First-principles data

| formula | method | remark | E_th (thermochemical, 0 K) [eV] |
|---|---|---|---|
| the gas-phase dissociative electron attachment e⁻ + BMe2(NH2) → BMe(NH2) + CH3⁻ | CCSD(T)//ωB97X-D3(BJ) | not checked against measurements | 4.36 |
| gas-phase dissociative ionization e⁻ + GaMeCl → GaCl + CH3⁺ + 2 e⁻ | CCSD(T)//ωB97X-D3(BJ) | not checked against measurements | 10.61 |
| reaction CF2BrI(g) + e⁻ → CF2I⁻(g) + Br(g) | PBE0-D3(BJ)//ωB97X-D3(BJ) | not checked against measurements | 0.36 |
| gas-phase dissociative electron attachment e⁻ + Mg(SMe)2 → Mg(SMe)⁻ + SMe | B2GP-PLYP-D3(BJ)//ωB97X-D3(BJ) | not checked against measurements | 1.83 |